Calculated properties

rearranged form of amorphous SiO2 with OH, then modified (OH replaced by Cl: 0.7 per nm²), recoil ejection of Cl from the surface, kick along the outward normal to the Cl atom, which has 1 Cl-Si bond to the surface and lies 0.81 Å below the highest atom, 1.45 nm² cell at 0 K by r2SCAN (remark: a learned potential made the glass) => length of the Cl-Si bond anchoring it to the surface prior to recoil 2.02 Å, q_Bader of the kicked Cl (before the kick) -0.74 e, mean Bader charge on the bonded Si neighbors before the kick 3.17 e